Calculated properties

## monoclinic YSmNa2Te4 [P2/m]
r2SCAN+rVV10 results
volume per atom: 31.6 Å3/atom